In1 Na1 Se2 (R$\bar{3}$m, No. 166) by r2SCAN → electron effective mass 0.36 m0
Mo2 Se4 Te2 W1 (Cm, No. 8) by r2SCAN+D3(BJ) (remark: doubtful) → electron effective mass 0.60 m0
ordered Al$_{0.75}$Ga$_{0.25}$SI (Cm, No. 8) by r2SCAN+D3(BJ) → electron effective mass 0.49 m0
Cu2 Li1 S1 Se3 Ta1 (Cm, No. 8) by HSE06 → electron effective mass 0.97 m0
Ba1 O3 Pd1 (C2/m, No. 12) by HSE06 (remark: doubtful) → electron effective mass 1.07 m0
Mo1 S6 Sn1 W1 (Cm, No. 8) by LDA → electron effective mass 0.93 m0
ordered Sr$_{0.5}$Ca$_{0.5}$AgO$_2$ (P$\bar{1}$, No. 2) by r2SCAN → electron effective mass 0.35 m0
SrPb2I6 (C2/m) by rVV10 → electron effective mass 0.34 m0
B1 Cl1 O3 Sn2 (P321, No. 150) by HSE06 (remark: doubtful) → electron effective mass 1.03 m0
ordered Mg$_{0.5}$Zn$_{0.5}$Se (Cm, No. 8) by MS1 → electron effective mass 0.18 m0
CaPbSn2S4 (Imma) by r2SCAN (remark: doubtful: the gap is so narrow that the bands may be inverted) → electron effective mass 0.13 m0
Bi1 Br6 Rh1 (C2, No. 5) by LDA → electron effective mass 1.50 m0
Cu1 K1 Si2 (P4/mmm, No. 123) by MS2 → electron effective mass 0.48 m0
B1 Ga2 N2 P1 (Imm2, No. 44) by vdW-DF-cx → electron effective mass 0.35 m0
ordered Mg$_{0.2}$Cd$_{0.4}$Hg$_{0.4}$S (I$\bar{4}$m2, No. 119) by r2SCAN+D4 → electron effective mass 0.14 m0
Ir1 P1 S3 Se1 (C2/m, No. 12) by LDA (remark: doubtful) → electron effective mass 0.49 m0
ordered SrPb$_2$I$_{2.5}$Br$_{3.5}$ (Pm, No. 6) by HSE06 → electron effective mass 0.49 m0
MgGa2SnN4 (Pmm2) by r2SCAN → electron effective mass 0.15 m0
ordered Mg$_{0.4}$Cd$_{0.2}$Zn$_{0.4}$S (I$\bar{4}$m2, No. 119) by N12 → electron effective mass 0.23 m0
Hf2 La4 O12 Ti1 (R$\bar{3}$, No. 148) by PBEsol (remark: doubtful) → electron effective mass 2.53 m0
Ba1 Bi2 O6 (P$\bar{3}$1m, No. 162) by PBEsol → electron effective mass 0.44 m0
Ag1 O4 V1 Zn1 (I$\bar{4}$, No. 82) by LDA → electron effective mass 0.85 m0
bismuth selenoiodide (P2$_1$/m, No. 11) by TASK → electron effective mass 0.33 m0
ordered MgAl$_{0.5}$In$_{1.5}$Te$_4$ (C2, No. 5) by HSE06 → electron effective mass 0.18 m0
B1 In3 N1 P3 (Cm, No. 8) by TPSS (remark: doubtful: the gap is so narrow that the bands may be inverted) → electron effective mass 0.13 m0
Bi1 Sb3 Te6 (P2$_1$/m, No. 11) by r2SCAN → electron effective mass 0.20 m0
Br2 Cs1 In1 (C2/c, No. 15) by mTASK → electron effective mass 0.85 m0
LaH2Cl (R-3m) by r2SCAN+D4 → electron effective mass 2.53 m0
AgInTeS (I212121) by r2SCAN → electron effective mass 0.09 m0
Cd1 O3 Pb1 (R$\bar{3}$, No. 148) by HSE06 → electron effective mass 0.16 m0
ordered CsAl$_{0.5}$Ga$_{0.5}$C$_2$O$_6$ (P$\bar{1}$, No. 2) by r2SCAN → electron effective mass 1.35 m0
AgSbHF5 (I4mm) by PBEsol → electron effective mass 0.38 m0